Calculated properties

r²SCAN predicts that Rh₂TiGe (Fm-3m, cubic) has a D_calc of 9.522 g/cm³, a mean nearest-neighbor separation of 2.644 Å, a unit cell dimension a of 6.106 Å and a Ti-site bond length averaged over the 8 nearest neighbours of 2.644 Å.

r²SCAN predicts that Sn₇SSe₄Te₂ (R-3m, rhombohedral) has a D_calc of 6.030 g/cm³, a mean nearest-neighbor separation of 3.020 Å, a unit cell dimension a of 4.309 Å, a cell length c of 73.66 Å and a Sn-site bond length averaged over the 6 nearest neighbours of 3.046 Å.

r²SCAN predicts that CaYCu₂Ga₄ (Amm2, orthorhombic) has a D_calc of 6.252 g/cm³, a mean nearest-neighbor separation of 2.656 Å, a unit cell dimension a of 6.582 Å, a b lattice parameter of 4.279 Å, a cell length c of 10.09 Å and a Cu-site bond length averaged over the 9 nearest neighbours of 2.725 Å.

GGA-PBEsol predicts that Ni₅Al₃ (P3m1, trigonal) has a D_calc of 6.522 g/cm³, a mean nearest-neighbor separation of 2.430 Å, a unit cell dimension a of 2.641 Å, a cell length c of 15.78 Å and a Ni-site bond length averaged over the 12 nearest neighbours of 2.545 Å. In experiments on Ni5Al3 (Cmmm), the density is 6.7 g/cm³.